Within r2SCAN, F1 O3 Rb1 S1 (Pnma) is found to have a 4p orbital population per Rb atom (occupied states) of 6.0, an occupied Rb 4p band center relative to the valence band maximum of -7.84 eV, a 3p orbital population per S atom (occupied states) of 1.3, an occupied S 3p band center relative to the valence band maximum of -5.86 eV, a 2p orbital population per O atom (occupied states) of 4.9 and an occupied O 2p band center relative to the valence band maximum of -2.49 eV.
Within r2SCAN, Y3AlVS7 (P63) is found to have a 4d orbital population per Y atom (occupied states) of 1.7, a 3p orbital population per Al atom (occupied states) of 1.6, a 3d orbital population per V atom (occupied states) of 3.8, an occupied V 3d band center relative to the valence band maximum of -1.44 eV, a 3p orbital population per S atom (occupied states) of 4.8 and an occupied S 3p band center relative to the valence band maximum of -3.48 eV.
Within r2SCAN, Ir2 Mn1 W1 (I4/mmm) is found to have a 5d orbital population per W atom (occupied states) of 4.9, an occupied W 5d band center relative to the Fermi level of -3.40 eV, a 3d orbital population per Mn atom (occupied states) of 5.6, an occupied Mn 3d band center relative to the Fermi level of -2.72 eV, a 5d orbital population per Ir atom (occupied states) of 7.9 and an occupied Ir 5d band center relative to the Fermi level of -3.58 eV.
Ba4 Bi3 F17 (P1) was studied in r2SCAN, where its 2p orbital population per F atom (occupied states) equals 5.7 and its occupied F 2p band center relative to the valence band maximum equals -2.34 eV.
C15 MgZn2 (Fd-3m) was studied in r2SCAN, where its 3d orbital population per Zn atom (occupied states) equals 10 and its occupied Zn 3d band center relative to the Fermi level equals -8.06 eV.
Bi5 Mg7 (C2/m) was studied in r2SCAN+rVV10, where its 6s orbital population per Bi atom (occupied states) equals 1.9, its occupied Bi 6s band center relative to the Fermi level equals -10.91 eV, its 6p orbital population per Bi atom (occupied states) equals 4.8 and its occupied Bi 6p band center relative to the Fermi level equals -2.38 eV.
Within r2SCAN, Eu1 O6 Ru1 Te1 (P-31c) is found to have a 5d orbital population per Eu atom (occupied states) of 0.9, an occupied Eu 5d band center relative to the Fermi level of -5.15 eV, a 4f orbital population per Eu atom (occupied states) of 6.5, an occupied Eu 4f band center relative to the Fermi level of -0.65 eV, a 4d orbital population per Ru atom (occupied states) of 6.0 and an occupied Ru 4d band center relative to the Fermi level of -3.33 eV.
F4 Fe1 Sb1 (C2/m) was studied in r2SCAN+U, where its 2p orbital population per F atom (occupied states) equals 5.7 and its occupied F 2p band center relative to the valence band maximum equals -6.11 eV.
Au7 Pt3 (C2/m) was studied in r2SCAN, where its 5d orbital population per Pt atom (occupied states) equals 9.2, its occupied Pt 5d band center relative to the Fermi level equals -2.32 eV, its 5d orbital population per Au atom (occupied states) equals 9.7 and its occupied Au 5d band center relative to the Fermi level equals -4.11 eV.
Within r2SCAN+rVV10, Cr2ZrO8 (P-3m1) is found to have a 3d orbital population per Cr atom (occupied states) of 3.8, an occupied Cr 3d band center relative to the valence band maximum of -3.73 eV, a 4d orbital population per Zr atom (occupied states) of 1.6, an occupied Zr 4d band center relative to the valence band maximum of -3.25 eV, a 2p orbital population per O atom (occupied states) of 4.6 and an occupied O 2p band center relative to the valence band maximum of -2.16 eV.
Within r2SCAN, Ag1 Au4 Ge3 La2 (P-4m2) is found to have a 5d orbital population per La atom (occupied states) of 2.1, an occupied La 5d band center relative to the Fermi level of -2.68 eV, a 4f orbital population per La atom (occupied states) of 0.2, an occupied La 4f band center relative to the Fermi level of -1.97 eV, a 4d orbital population per Ag atom (occupied states) of 9.8 and an occupied Ag 4d band center relative to the Fermi level of -4.90 eV.
Cu5ZnGaAl2 (Cmc21) was studied in r2SCAN, where its 4p orbital population per Ga atom (occupied states) equals 2.7, its occupied Ga 4p band center relative to the Fermi level equals -3.85 eV, its 3p orbital population per Al atom (occupied states) equals 2.6 and its occupied Al 3p band center relative to the Fermi level equals -4.05 eV.
Within r2SCAN+rVV10, Gd1 I6 K2 Tl1 (C2) is found to have a 4f orbital population per Gd atom (occupied states) of 7.1, an occupied Gd 4f band center relative to the valence band maximum of -4.54 eV, a 5p orbital population per I atom (occupied states) of 5.4 and an occupied I 5p band center relative to the valence band maximum of -1.14 eV.
NaCaSiO3(OH) (P21) was studied in r2SCAN, where its 1s orbital population per H atom (occupied states) equals 0.4, its occupied H 1s band center relative to the valence band maximum equals -6.50 eV, its 3p orbital population per Si atom (occupied states) equals 0.9, its occupied Si 3p band center relative to the valence band maximum equals -3.37 eV, its 2p orbital population per O atom (occupied states) equals 5.2 and its occupied O 2p band center relative to the valence band maximum equals -2.02 eV.
NiTiTe2 (Cmce) was studied in r2SCAN+rVV10, where its 5p orbital population per Te atom (occupied states) equals 4.4 and its occupied Te 5p band center relative to the Fermi level equals -3.39 eV.
C14H15NO (P-1) was studied in r2SCAN+rVV10, where its 2p orbital population per C atom (occupied states) equals 2.8, its occupied C 2p band center relative to the valence band maximum equals -5.08 eV, its 1s orbital population per H atom (occupied states) equals 0.7, its occupied H 1s band center relative to the valence band maximum equals -5.73 eV, its 2p orbital population per O atom (occupied states) equals 4.0 and its occupied O 2p band center relative to the valence band maximum equals -5.35 eV.
Within r2SCAN+U+rVV10, Cl6 Cs2 Ti1 Tl1 (P-1) is found to have a 5p orbital population per Cs atom (occupied states) of 6.0, an occupied Cs 5p band center relative to the valence band maximum of -7.81 eV, a 6s orbital population per Tl atom (occupied states) of 1.9, an occupied Tl 6s band center relative to the valence band maximum of -3.88 eV, a 6p orbital population per Tl atom (occupied states) of 0.8 and a 3d orbital population per Ti atom (occupied states) of 2.4.
Ge1 Ru2 Zr1 (Fm-3m) was studied in r2SCAN, where its 4p orbital population per Ge atom (occupied states) equals 2.7 and its occupied Ge 4p band center relative to the valence band maximum equals -4.85 eV.
Within r2SCAN, Ga2 Y1 Zn3 (Immm) is found to have a 4d orbital population per Y atom (occupied states) of 2.5, an occupied Y 4d band center relative to the Fermi level of -2.86 eV, a 3d orbital population per Zn atom (occupied states) of 9.9, an occupied Zn 3d band center relative to the Fermi level of -7.92 eV, a 4s orbital population per Ga atom (occupied states) of 1.4 and an occupied Ga 4s band center relative to the Fermi level of -7.14 eV.
Bi2 Cr1 Ti8 (Immm) was studied in r2SCAN, where its 6p orbital population per Bi atom (occupied states) equals 3.9 and its occupied Bi 6p band center relative to the Fermi level equals -4.07 eV.
Within r2SCAN, Ga2 Ge1 Li2 S6 (Fdd2) is found to have a 3p orbital population per S atom (occupied states) of 4.7 and an occupied S 3p band center relative to the valence band maximum of -2.02 eV.
Within r2SCAN, Ir1 Mn2 Ni1 (I-4m2) is found to have a 3d orbital population per Mn atom (occupied states) of 5.6, an occupied Mn 3d band center relative to the Fermi level of -3.08 eV, a 3d orbital population per Ni atom (occupied states) of 8.8, an occupied Ni 3d band center relative to the Fermi level of -1.98 eV, a 5d orbital population per Ir atom (occupied states) of 8.2 and an occupied Ir 5d band center relative to the Fermi level of -3.23 eV.
Ag1 Nb5 (Cmmm) was studied in r2SCAN, where its 4d orbital population per Nb atom (occupied states) equals 4.3, its occupied Nb 4d band center relative to the Fermi level equals -1.78 eV, its 4d orbital population per Ag atom (occupied states) equals 9.6 and its occupied Ag 4d band center relative to the Fermi level equals -5.49 eV.
Dy1 Ge2 Mn2 (I4/mmm) was studied in r2SCAN, where its 4p orbital population per Ge atom (occupied states) equals 3.3 and its occupied Ge 4p band center relative to the Fermi level equals -3.39 eV.
Within r2SCAN, Co2Ge (dicobalt germanide) (P4/nmm) is found to have a 3d orbital population per Co atom (occupied states) of 7.9, an occupied Co 3d band center relative to the Fermi level of -2.40 eV, a 4s orbital population per Ge atom (occupied states) of 1.5, an occupied Ge 4s band center relative to the Fermi level of -9.72 eV, a 4p orbital population per Ge atom (occupied states) of 3.1 and an occupied Ge 4p band center relative to the Fermi level of -4.36 eV.
Al2 Ga1 La8 (C2/m) was studied in r2SCAN, where its 4p orbital population per Ga atom (occupied states) equals 2.1, its occupied Ga 4p band center relative to the Fermi level equals -1.46 eV, its 3p orbital population per Al atom (occupied states) equals 2.1 and its occupied Al 3p band center relative to the Fermi level equals -1.37 eV.
Within r2SCAN, La2IrIn (Cmcm) is found to have a 5s orbital population per In atom (occupied states) of 1.3, an occupied In 5s band center relative to the Fermi level of -5.27 eV, a 5p orbital population per In atom (occupied states) of 2.0 and an occupied In 5p band center relative to the Fermi level of -1.61 eV.
Within r2SCAN, ThCr2Si2-type PuCo2Si2 is found to have a 3p orbital population per Si atom (occupied states) of 2.7 and an occupied Si 3p band center relative to the Fermi level of -3.54 eV.
Hf2Cr3Si (P63/mmc) was studied in r2SCAN, where its 5d orbital population per Hf atom (occupied states) equals 3.1, its occupied Hf 5d band center relative to the Fermi level equals -1.95 eV, its 3d orbital population per Cr atom (occupied states) equals 5.1, its occupied Cr 3d band center relative to the Fermi level equals -1.79 eV, its 3p orbital population per Si atom (occupied states) equals 3.0 and its occupied Si 3p band center relative to the Fermi level equals -3.58 eV.
TlTiHF6 (P1) was studied in r2SCAN, where its 6s orbital population per Tl atom (occupied states) equals 1.9, its occupied Tl 6s band center relative to the valence band maximum equals -1.03 eV, its 6p orbital population per Tl atom (occupied states) equals 0.3, its occupied Tl 6p band center relative to the valence band maximum equals -3.26 eV, its 3d orbital population per Ti atom (occupied states) equals 1.8 and its occupied Ti 3d band center relative to the valence band maximum equals -3.87 eV.
Within r2SCAN, Ge1 Hf1 Os1 (P-62m) is found to have a 5d orbital population per Hf atom (occupied states) of 3.0, an occupied Hf 5d band center relative to the Fermi level of -3.15 eV, a 5d orbital population per Os atom (occupied states) of 7.1, an occupied Os 5d band center relative to the Fermi level of -2.91 eV, a 4s orbital population per Ge atom (occupied states) of 1.2 and an occupied Ge 4s band center relative to the Fermi level of -10.23 eV.
Within r2SCAN, Au3 La2 Pd1 Si4 (P-4m2) is found to have a 5d orbital population per La atom (occupied states) of 2.3, an occupied La 5d band center relative to the Fermi level of -2.81 eV, a 4f orbital population per La atom (occupied states) of 0.2, an occupied La 4f band center relative to the Fermi level of -2.09 eV, a 4d orbital population per Pd atom (occupied states) of 9.3 and an occupied Pd 4d band center relative to the Fermi level of -3.48 eV.